DFT results

| Compound | Symmetry | System | Method | Remark | ²⁵Mg A-tensor eigenvalue closest to zero [MHz] | Magnesium-25 hyperfine interaction along the principal axis of second-strongest coupling [MHz] | ²⁵Mg principal hyperfine coupling constant of largest magnitude [MHz] |
|---|---|---|---|---|---|---|---|
| MgO | Fm-3m | interstitial H next to interstitial H, charge +1, spin 1/2, about D2h symmetry, nucleus: Mg with 6 O at 2.03 to 2.14 Å, 2.03 Å from the atom with the most spin, mean of 4 alike | HSE06 | this charge is never the stable one; the isotropic part lacks core polarization | -1.85 | -1.90 | -2.96 |
| α-quartz O2Si | P3_221 | complex formed by magnesium incorporated on the silicon sublattice and carbon incorporated on the silicon sublattice, charge -1, spin 1/2, about C1 symmetry, nucleus: Mg with 4 O at 1.87 to 2.00 Å, part of the defect, 3.67 Å from the atom with the most spin | HSE06 | the isotropic part lacks core polarization | -0.13 | 0.16 | 0.17 |
| bixbyite In2O3 | Ia-3 | magnesium incorporated on the indium sublattice, charge 0, spin 1/2, on the In site with 6 O at a mean 2.19 Å, about C2 symmetry, nucleus: Mg with 6 O at 2.09 to 2.17 Å, part of the defect, 2.09 Å from the atom with the most spin | HSE06 | a lower, rearranged state exists; the isotropic part lacks core polarization | 4.53 | 4.69 | 5.05 |
| hexagonal GaN | - | complex formed by a nitrogen vacancy and magnesium incorporated on the gallium sublattice, charge +1, spin 1/2, about Cs symmetry, nucleus: Mg with 3 N at 1.99 to 2.01 Å, part of the defect, 3.44 Å from the atom with the most spin | HSE06 | this charge is never the stable one; the isotropic part lacks core polarization | -3.29 | -3.31 | -7.47 |
| corundum (Al2O3) | - | complex formed by an oxygen vacancy and magnesium incorporated on the aluminum sublattice, charge 0, spin 1/2, about C1 symmetry, nucleus: Mg with 5 O at 1.94 to 2.08 Å, part of the defect, 3.28 Å from the atom with the most spin | HSE06 | the isotropic part lacks core polarization | -19.2 | -19.3 | -25.7 |
| β-Si3N4 | P63/m | Mg on Si's site, charge -1, spin 1/2, about Cs symmetry, nucleus: Mg with 4 N at 1.93 to 2.01 Å, part of the defect, 2.01 Å from the atom with the most spin | HSE06 | the isotropic part lacks core polarization | 2.38 | 2.84 | 2.95 |
| wurtzite ZnO | P63mc | Mg on Zn's site next to a vacancy of Zn, charge 0, spin 1, about C1 symmetry, nucleus: Mg with 4 O at 1.89 to 1.98 Å, part of the defect, 3.33 Å from the atom with the most spin | HSE06 | the isotropic part lacks core polarization | 0.02 | 0.15 | 0.20 |